Calculated properties

a Zr2N2S(10-10)/Al2TiO5(011) heterostructure was studied in r2SCAN+rVV10 with HSE06 band edges, where its valence band offset (Zr2N2S relative to Al2TiO5) equals 2.12 eV and its conduction band offset (Zr2N2S relative to Al2TiO5) equals -1.17 eV. Within r2SCAN+rVV10 with HSE06 band edges, a BP(110)/BPO4(100) heterostructure is found to have a valence band offset (BP relative to BPO4) of 4.55 eV and a conduction band offset (BP relative to BPO4) of -3.13 eV. a rhombohedral GeTe(11-20)/RbNdS2(10-14) heterostructure was studied in r2SCAN+rVV10 with HSE06 band edges (remark: 4f levels left out), where its valence band offset (GeTe relative to RbNdS2) equals 1.68 eV and its conduction band offset (GeTe relative to RbNdS2) equals -0.692 eV. a PbS(110)/rhombohedral GeTe(11-20) heterostructure was studied in r2SCAN+rVV10 with HSE06 band edges, where its valence band offset (PbS relative to GeTe) equals -0.580 eV and its conduction band offset (PbS relative to GeTe) equals -0.842 eV.